crystal; symmetry; theory; remark; density of states within about 0.2 eV of the Fermi energy [states/eV per atom]; mean magnitude of the group velocity on the Fermi surface [10⁵ m/s]
Ca2AgSn; Amm2; PBE+D3(BJ); doubtful: the k-mesh, or the interpolation on it, may be too coarse; 0.547; 4.187